Simulation summary

[hybrid DFT (HSE06)] Ta2NbIr [Fm-3m] (remark: without LO-TO splitting): maximum zone-center phonon frequency (no LO-TO splitting) = 246 cm-1
[DFT (PBEsol)] TaNbGe [#69], +2% uniaxial strain along [001], other dimensions held (remark: without LO-TO splitting): maximum zone-center phonon frequency (no LO-TO splitting) = 297 cm-1
[DFT (PBEsol)] MnCoNiIn [#216] (remark: without LO-TO splitting): maximum zone-center phonon frequency (no LO-TO splitting) = 244 cm-1
[r²SCAN+D3(BJ)] I₃F [#36] (remark: without LO-TO splitting): maximum zone-center phonon frequency (no LO-TO splitting) = 412 cm-1
[DFT (PBEsol)] BeCN2 [I-4m2], at 10 GPa (remark: without LO-TO splitting): maximum zone-center phonon frequency (no LO-TO splitting) = 2229 cm-1
[DFT (PBEsol)] MnAg₂ [#129], on the lattice of TiAg2 (remark: without LO-TO splitting): maximum zone-center phonon frequency (no LO-TO splitting) = 232 cm-1
[DFT (r2SCAN)] InAsO4 [I41/amd] (remark: without LO-TO splitting): maximum zone-center phonon frequency (no LO-TO splitting) = 899 cm-1
[SevenNet-0 (machine-learned potential)] In2B3As2Sb3 [R3m] (remark: without LO-TO splitting): maximum zone-center phonon frequency (no LO-TO splitting) = 604 cm-1
[hybrid DFT (HSE06)] half-Heusler MgCuSb [#216] (remark: without LO-TO splitting): maximum zone-center phonon frequency (no LO-TO splitting) = 206 cm-1
[DFT (r2SCAN)] CaCd₃O₄ [#47] (remark: without LO-TO splitting): maximum zone-center phonon frequency (no LO-TO splitting) = 448 cm-1
[DFT (r2SCAN)] Sc2PSb [P4/mmm] (remark: without LO-TO splitting): maximum zone-center phonon frequency (no LO-TO splitting) = 286 cm-1
[DFT (r2SCAN)] BaCdAl [#139], on the lattice of BaMgAl (remark: without LO-TO splitting): maximum zone-center phonon frequency (no LO-TO splitting) = 227 cm-1